formula  symmetry  case  theory  result
Co3 Cu2 Ni1 Pd2  P4̄m2, tetragonal  -  MACE-MPA-0 (machine-learned potential)  lowest zone-centre optic mode frequency (negative when imaginary) 93.99 1/cm
Mn1 Ni1 Zn2  I4/mmm, tetragonal  3 GPa  r2SCAN  C12 122.2 GPa; C13 125.9 GPa; C33 142.2 GPa; C44 110.3 GPa; largest atomic spin magnetic moment 3.723 Bohr magnetons; isotropic Poisson ratio (VRH) 0.330
Hf2 Ni2 Pd2 Sb4 Ti1  Pm, monoclinic  -  PET-OMat-S (machine-learned potential)  lowest zone-centre optic mode frequency (negative when imaginary) 34.29 1/cm
Ge2 Ru1 Ta5  P4̄m2, tetragonal  -  PBEsol  C33 456.5 GPa; C44 90.63 GPa; isotropic Poisson ratio (VRH) 0.287; longitudinal wave velocity of the polycrystalline aggregate 4.946 km/s; polycrystalline transverse sound velocity 2.704 km/s; elastic Debye temperature θ_D 355.7 K